Computed values

| compound | theory | calculated band-gap energy [eV] |
|---|---|---|
| HP1-SiS₂ | DD-r2SCANH | 5.23 |